Formula, Space group, Functional, CIELAB lightness, CIELAB red-green coordinate a*, CIELAB yellow-blue coordinate b*, Chroma C*
LiRuSn₄, I4/mcm, DFT-r2SCAN, 78, 0.00, -1, 1
Ca2Pt5Si3, Ibam, DFT-r2SCAN, 78, 1, 8, 8
Ba₂Pd₄Sn₃Sr, P4̄m2, DFT-r2SCAN, 71, 13, 3, 13
Ca2Au7Sn2, C2/m, DFT-r2SCAN, 83, 0.00, 5, 5
AlZn₃, C2/m, DFT-r2SCAN, 91, 8, 1, 8
Au₂GaSnSr, I4̄m2, DFT-r2SCAN, 86, -2, 18, 18
AlBaMgZn₂, I4̄m2, DFT-r2SCAN, 81, -2, 1, 2
Mg₂Pd₄Sn₃, C2/m, DFT-r2SCAN, 79, -2, 10, 10
Au₂BiMg₃, P4/mmm, DFT-r2SCAN, 92, 2, 0.00, 2
Ir₂Ti₃Zn₃, P6̄2m, DFT-r2SCAN, 80, 1, 4, 4
1T-TiTe2, P-3m1, r2SCAN+rVV10, 66, -1, -3, 3
Cu₃Pt₂Y, Imm2, DFT-r2SCAN, 81, 0.00, 3, 3